Calculated properties

With harmonic transition-state theory on rev-vdW-DF2, we obtain for N(CH3)2* + NH3* → HN(CH3)2* + NH2* on Mo(321) (remark: this method missed its lab check on barriers) a log10 of the forward rate coefficient in s⁻¹ per surface site at 200 °C, for unit coverages of the reactants of 3.7, a log10 of the forward rate coefficient in s⁻¹ per surface site at 300 °C, for unit coverages of the reactants of 5.1, a log10 of the forward rate coefficient in s⁻¹ per surface site at 400 °C, for unit coverages of the reactants of 6.1 and a log10 kb (s⁻¹ per site, unit coverages) at 300 °C of 5.0.
With harmonic transition-state theory on r²SCAN+rVV10//rev-vdW-DF2, we obtain for the Ru(0001) surface reaction between an adsorbed hfac ligand and HCOOH* that produces H(hfac)* and HCOO* (Hhfac: hexafluoroacetylacetone (enol), hfac: hexafluoroacetylacetonate) (remark: the same calculation in rev-vdW-DF2 missed its lab check on barriers; a lower minimum lies just before the saddle) a log10 of the forward rate coefficient in s⁻¹ per surface site at 200 °C, for unit coverages of the reactants of 12.1, a log10 of the forward rate coefficient in s⁻¹ per surface site at 300 °C, for unit coverages of the reactants of 12.1 and a log10 of the forward rate coefficient in s⁻¹ per surface site at 400 °C, for unit coverages of the reactants of 12.1.